{"formula": "ordered CuIn0.5Ga0.5Te2", "sg": "I-4", "xc": "Boltzmann equation in r²SCAN+rVV10", "share of the lattice thermal conductivity that is tunnelling between modes at 300 K by the Boltzmann equation in r2SCAN [%]": 1.06, "ratio of the best direction's lattice thermal conductivity to the worst's at 300 K by the Boltzmann equation in r2SCAN": 1.07, "lattice thermal conductivity in its worst direction at 300 K by the Boltzmann equation in r2SCAN [W/(m K)]": 8.10, "mean width of the phonons, as a share of their frequency, at 300 K by the Boltzmann equation in r2SCAN [%]": 1.21, "mean lattice thermal conductivity at 300 K by the Boltzmann equation in r2SCAN [W/(m K)]": 8.50}
{"formula": "monoclinic Y2O3", "xc": "Boltzmann equation in r²SCAN", "share of the lattice thermal conductivity that is tunnelling between modes at 300 K by the Boltzmann equation in r2SCAN [%]": 12.61, "ratio of the best direction's lattice thermal conductivity to the worst's at 300 K by the Boltzmann equation in r2SCAN": 1.35, "lattice thermal conductivity in its worst direction at 300 K by the Boltzmann equation in r2SCAN [W/(m K)]": 3.99, "mean width of the phonons, as a share of their frequency, at 300 K by the Boltzmann equation in r2SCAN [%]": 3.55, "mean lattice thermal conductivity at 300 K by the Boltzmann equation in r2SCAN [W/(m K)]": 4.60, "mean lattice thermal conductivity in r2SCAN at 300 K in grains of 20 nm [W/(m K)]": 2.39, "observed": "Y2O3 (cubic, Ia-3): thermal conductivity = 14 W/(m K) (polycrystal, 300 K)"}
{"formula": "ordered Cd0.75Zn0.25S", "sg": "P-43m", "xc": "Boltzmann equation in r²SCAN+rVV10", "share of the lattice thermal conductivity that is tunnelling between modes at 300 K by the Boltzmann equation in r2SCAN [%]": 2.14, "ratio of the best direction's lattice thermal conductivity to the worst's at 300 K by the Boltzmann equation in r2SCAN": 1.00, "lattice thermal conductivity in its worst direction at 300 K by the Boltzmann equation in r2SCAN [W/(m K)]": 9.38, "mean width of the phonons, as a share of their frequency, at 300 K by the Boltzmann equation in r2SCAN [%]": 0.85, "mean lattice thermal conductivity at 300 K by the Boltzmann equation in r2SCAN [W/(m K)]": 9.38}
{"formula": "CdGa4As4S", "sg": "R3m", "xc": "Boltzmann equation in r²SCAN+rVV10", "share of the lattice thermal conductivity that is tunnelling between modes at 300 K by the Boltzmann equation in r2SCAN [%]": 1.00, "ratio of the best direction's lattice thermal conductivity to the worst's at 300 K by the Boltzmann equation in r2SCAN": 2.04, "lattice thermal conductivity in its worst direction at 300 K by the Boltzmann equation in r2SCAN [W/(m K)]": 9.05, "mean width of the phonons, as a share of their frequency, at 300 K by the Boltzmann equation in r2SCAN [%]": 0.70, "mean lattice thermal conductivity in r2SCAN with dispersion forces at 300 K [W/(m K)]": 15.3}
{"formula": "ordered CdSn0.5Si0.5P2", "sg": "I-4", "xc": "Boltzmann equation in r²SCAN", "share of the lattice thermal conductivity that is tunnelling between modes at 300 K by the Boltzmann equation in r2SCAN [%]": 0.47, "ratio of the best direction's lattice thermal conductivity to the worst's at 300 K by the Boltzmann equation in r2SCAN": 1.15, "lattice thermal conductivity in its worst direction at 300 K by the Boltzmann equation in r2SCAN [W/(m K)]": 11.05, "mean width of the phonons, as a share of their frequency, in r2SCAN at 300 K [%]": 1.0, "mean lattice thermal conductivity in r2SCAN at 300 K [W/(m K)]": 12.12}
{"formula": "delafossite CuCoO2", "sg": "R-3m", "xc": "Boltzmann equation in r²SCAN", "share of the lattice thermal conductivity that is tunnelling between modes at 300 K by the Boltzmann equation in r2SCAN [%]": 0.09, "ratio of the best direction's lattice thermal conductivity to the worst's at 300 K by the Boltzmann equation in r2SCAN": 1.02, "lattice thermal conductivity in r2SCAN at 300 K in the worst direction [W/(m K)]": 108, "mean width of the phonons, as a share of their frequency, at 300 K by the Boltzmann equation in r2SCAN [%]": 1.25, "mean lattice thermal conductivity at 300 K by the Boltzmann equation in r2SCAN [W/(m K)]": 108.68}
{"formula": "InSbO4", "sg": "P2/c", "xc": "Boltzmann equation in r²SCAN", "share of the lattice thermal conductivity that is tunnelling between modes at 300 K by the Boltzmann equation in r2SCAN [%]": 1.43, "ratio of the best direction's lattice thermal conductivity to the worst's at 300 K by the Boltzmann equation in r2SCAN": 1.42, "lattice thermal conductivity in its worst direction at 300 K by the Boltzmann equation in r2SCAN [W/(m K)]": 14.41, "mean width of the phonons, as a share of their frequency, at 300 K by the Boltzmann equation in r2SCAN [%]": 0.88, "mean lattice thermal conductivity in r2SCAN at 300 K [W/(m K)]": 17.21}
{"formula": "chalcopyrite CuBS2", "xc": "Boltzmann equation in r²SCAN", "share of the lattice thermal conductivity that is tunnelling between modes at 300 K by the Boltzmann equation in r2SCAN [%]": 1.93, "ratio of the best direction's lattice thermal conductivity to the worst's at 300 K by the Boltzmann equation in r2SCAN": 1.16, "lattice thermal conductivity in r2SCAN at 300 K in the worst direction [W/(m K)]": 11.0, "mean width of the phonons, as a share of their frequency, at 300 K by the Boltzmann equation in r2SCAN [%]": 1.60, "mean lattice thermal conductivity at 300 K by the Boltzmann equation in r2SCAN [W/(m K)]": 11.60}
{"formula": "NdSiBr", "sg": "P-3m1", "xc": "Boltzmann equation in r²SCAN+rVV10", "remark": "relaxed again to a c axis 7% shorter than its try's", "share of the lattice thermal conductivity that is tunnelling between modes at 300 K by the Boltzmann equation in r2SCAN [%]": 1.19, "mean width of the phonons, as a share of their frequency, in r2SCAN at 300 K [%]": 1.3}
{"formula": "YHfCoAs2", "sg": "P63mc", "xc": "Boltzmann equation in r²SCAN", "share of the lattice thermal conductivity that is tunnelling between modes at 300 K by the Boltzmann equation in r2SCAN [%]": 1.10, "ratio of the best direction's lattice thermal conductivity to the worst's at 300 K by the Boltzmann equation in r2SCAN": 1.55, "lattice thermal conductivity in its worst direction at 300 K by the Boltzmann equation in r2SCAN [W/(m K)]": 5.90, "mean width of the phonons, as a share of their frequency, at 300 K by the Boltzmann equation in r2SCAN [%]": 0.58, "mean lattice thermal conductivity in r2SCAN at 300 K [W/(m K)]": 8.1}
{"formula": "NaSb3O4Cl2", "sg": "Amm2", "xc": "Boltzmann equation in r²SCAN+rVV10", "share of the lattice thermal conductivity that is tunnelling between modes at 300 K by the Boltzmann equation in r2SCAN [%]": 10.83, "ratio of the best direction's lattice thermal conductivity to the worst's at 300 K by the Boltzmann equation in r2SCAN": 3.36, "lattice thermal conductivity in its worst direction at 300 K by the Boltzmann equation in r2SCAN [W/(m K)]": 1.23, "mean width of the phonons, as a share of their frequency, at 300 K by the Boltzmann equation in r2SCAN [%]": 4.18, "mean lattice thermal conductivity at 300 K by the Boltzmann equation in r2SCAN [W/(m K)]": 3.05}
{"formula": "CuHg2AlTe4", "sg": "Pmn2_1", "xc": "Boltzmann equation in r²SCAN+rVV10", "share of the lattice thermal conductivity that is tunnelling between modes at 300 K by the Boltzmann equation in r2SCAN [%]": 7.90, "ratio of the best direction's lattice thermal conductivity to the worst's at 300 K by the Boltzmann equation in r2SCAN": 1.66, "lattice thermal conductivity in its worst direction at 300 K by the Boltzmann equation in r2SCAN [W/(m K)]": 0.83, "mean width of the phonons, as a share of their frequency, at 300 K by the Boltzmann equation in r2SCAN [%]": 4.37, "mean lattice thermal conductivity at 300 K by the Boltzmann equation in r2SCAN [W/(m K)]": 1.07}
{"formula": "delafossite CuAlO2", "sg": "R-3m", "xc": "Boltzmann equation in r²SCAN", "share of the lattice thermal conductivity that is tunnelling between modes at 300 K by the Boltzmann equation in r2SCAN [%]": 0.00, "mean width of the phonons, as a share of their frequency, at 300 K by the Boltzmann equation in r2SCAN [%]": 1.80, "mean lattice thermal conductivity in r2SCAN at 300 K [W/(m K)]": 62.43, "observed": "thermal conductivity = 3.5 W/(m K) (delafossite, 298 K)"}
{"formula": "SnGeTe2", "sg": "Pm", "xc": "Boltzmann equation in r²SCAN+rVV10", "share of the lattice thermal conductivity that is tunnelling between modes at 300 K by the Boltzmann equation in r2SCAN [%]": 3.65, "ratio of the best direction's lattice thermal conductivity to the worst's at 300 K by the Boltzmann equation in r2SCAN": 1.41, "lattice thermal conductivity in its worst direction at 300 K by the Boltzmann equation in r2SCAN [W/(m K)]": 2.08, "mean width of the phonons, as a share of their frequency, at 300 K by the Boltzmann equation in r2SCAN [%]": 2.44, "mean lattice thermal conductivity at 300 K by the Boltzmann equation in r2SCAN [W/(m K)]": 2.44}
{"formula": "BiInS4", "sg": "P2/m", "xc": "Boltzmann equation in r²SCAN+rVV10", "share of the lattice thermal conductivity that is tunnelling between modes at 300 K by the Boltzmann equation in r2SCAN [%]": 4.00, "mean width of the phonons, as a share of their frequency, at 300 K by the Boltzmann equation in r2SCAN [%]": 3.20}
{"formula": "Ra5Nb4O15", "sg": "P-3m1", "xc": "Boltzmann equation in r²SCAN", "share of the lattice thermal conductivity that is tunnelling between modes at 300 K by the Boltzmann equation in r2SCAN [%]": 37.55, "ratio of the best direction's lattice thermal conductivity to the worst's at 300 K by the Boltzmann equation in r2SCAN": 1.39, "lattice thermal conductivity in r2SCAN at 300 K in the worst direction [W/(m K)]": 1.17, "mean width of the phonons, as a share of their frequency, at 300 K by the Boltzmann equation in r2SCAN [%]": 5.88, "mean lattice thermal conductivity at 300 K by the Boltzmann equation in r2SCAN [W/(m K)]": 1.48}